DFT results

Ba₂Al₂GeSi (Pmm2, orthorhombic); PBEsol with the coupling to phonons; Sommerfeld constant γ 15.90 mJ/(mol K²)
KGa₂ (Imma, orthorhombic); PBEsol with the coupling to phonons; Sommerfeld constant γ 8.82 mJ/(mol K²)
BaPdSb (P-6m2); PBEsol with the coupling to phonons; Sommerfeld constant γ 6.42 mJ/(mol K²)
Ba₅Al₅Pb (P6̄m2, hexagonal); PBEsol with the coupling to phonons; Sommerfeld constant γ 13.31 mJ/(mol K²)
ZrTcGa (Imma, orthorhombic); PBEsol with the coupling to phonons; Sommerfeld constant γ 6.41 mJ/(mol K²)
Ba₂CuS₂Cl₂ (I4/mmm, tetragonal); PBEsol with the coupling to phonons; Sommerfeld constant γ 3.43 mJ/(mol K²)
Li2ZnGa (F-43m); PBEsol with the coupling to phonons; Sommerfeld constant γ 2.95 mJ/(mol K²)
Na₂PdH₃ (Immm, orthorhombic); PBEsol with the coupling to phonons; Sommerfeld constant γ 2.26 mJ/(mol K²)
C15 HfMo₂; PBEsol with the coupling to phonons; Sommerfeld constant γ 4.54 mJ/(mol K²)
yuanjiangite (AuSn); PBEsol with the coupling to phonons; Sommerfeld constant γ 2.35 mJ/(mol K²)
NaSn₂Sb₂ (R3̄m, rhombohedral); PBEsol with the coupling to phonons; Sommerfeld constant γ 11.36 mJ/(mol K²)
ZrTiAs (I4/mmm, tetragonal); PBEsol with the coupling to phonons; Sommerfeld constant γ 4.09 mJ/(mol K²)